Computed values

| compound | symmetry | case | theory | remark | result |
|---|---|---|---|---|---|
| reconstructed F-terminated a-SiO2 surface | - | one impact of a neutral 25 eV Xe atom, incident along the normal, on a line that passes 0.56 Å from F 1.4 Å below the top and 0.92 Å from Si 2.3 Å below the top, slab at 0 K | r²SCAN molecular dynamics | the total energy wasn't well conserved; the slab is thin for this impact; one trajectory, not a mean; a learned potential made the glass | kinetic energy of the remaining atoms at the end of the simulation (669 fs) 2.21 eV; potential-energy increase ΔE_p in the final frame, at 669 fs 4.80 eV; time-integrated power lost through damping to the surrounding solid at the end of the 669 fs trajectory 17.01 eV |
| clean (101)-oriented anatase-type TiO2 surface | - | surface Ti atom (bonded to 5 O, and to O of the adsorbate; 0.8 Å below the adsorbate-free surface's top heavy atom) beside intact adsorbed O3, coverage 0.86 per nm² | HSE06 ΔSCF on r²SCAN+rVV10 geometries | its calibration, in a metal, may not carry over; less sure for a transition metal in a compound | binding energy E_b of the titanium 2p3/2 level with respect to the vacuum level of the surface without adsorbates (calibrated to one measured line) 463.63 eV |
| surface reaction CH2CCH_ads → CHCCH_ads + H_ads on TiN(100), N/Ti termination | - | - | rev-vdW-DF2 | this method missed its lab check | barrier height from the adsorbed reactant to the transition state 1.89 eV |
| theta-Al2O3 | C2/m | F on O's site next to Mg on Al's site, charge +1, spin 1/2, on the O site with 3 Al at a mean 1.83 Å and the Al site with 6 O at a mean 1.93 Å, about C1 symmetry, nucleus: O with 3 Al at 1.77 to 1.87 Å, 2.63 Å from the atom with the most spin | HSE06 hybrid DFT | HSE06, which gave the structure, may spread the hole too far | ¹⁷O principal hyperfine coupling constant (smallest in magnitude) -0.06 MHz; oxygen-17 hyperfine interaction tensor eigenvalue with the middle absolute value 0.11 MHz; largest-magnitude principal value of the ¹⁷O hyperfine tensor -31.3 MHz; core-polarisation term of the isotropic ¹⁷O HFCC 8.38 MHz |
| zinc telluride | - | tellurium vacancy defect (Vac_{Te}), in its lowest form at each charge | HSE06 hybrid DFT | not checked against measurements | algebraically smallest eigenvalue of P_ij, the elastic dipole tensor, in the 0 charge state (positive if the crystal expands) -8.4 eV; intermediate eigenvalue of the elastic dipole tensor in charge state 0 (positive for lattice expansion) -1.9 eV; P_1 in the 0 charge state (elastic dipole principal values ordered P_1 ≥ P_2 ≥ P_3, positive for dilatation of the crystal) -1.0 eV |
| zinc selenide | - | boron substituting for selenium (B_{Se}), charge -1, 2 unpaired electrons, no free-carrier scattering, 1e20 defects/cm³ | r²SCAN + T-matrix and Boltzmann transport | this method missed its lab check on dopants that give free carriers; the defect's scattering is probably a little low; leaves out scattering by the defect's spin or reorientation | average phonon-defect scattering rate at 0.5 THz due to force-constant changes only 0.034 ns⁻¹; average phonon-defect scattering rate at 1 THz due to force-constant changes only 0.71 ns⁻¹; average phonon-defect scattering rate at 1.5 THz due to force-constant changes only 7.7 ns⁻¹; average phonon-defect scattering rate at 2 THz due to force-constant changes only 36 ns⁻¹; average phonon-defect scattering rate at 3 THz due to force-constant changes only 41 ns⁻¹ |
| ScAl7N8 | Cm | cadmium substituting for aluminum (Cd_{Al}), an ordered alloy, on the 2a site with 4 N neighbours at a mean 1.91 Å, with the pure elements as reservoirs | r²SCAN with HSE06 band edges | not converged with the cell's size; not checked against measurements | defect formation enthalpy with the Fermi energy at midgap 4.45 eV; stable charge state q at midgap E_F -1 e |
| TaAl3 | I4/mmm | D022 structure, in biaxial tension in (110), equal strains in the plane, free along its normal | r2SCAN meta-GGA | past the first instability in r2SCAN | out-of-plane strain at 14% biaxial strain -2.8 %; out-of-plane strain at 16% biaxial strain -3.0 %; out-of-plane strain at 18% biaxial strain -3.3 %; out-of-plane strain at 20% biaxial strain -3.5 %; out-of-plane strain at 22% biaxial strain -3.7 %; out-of-plane strain at 24% biaxial strain -3.9 % |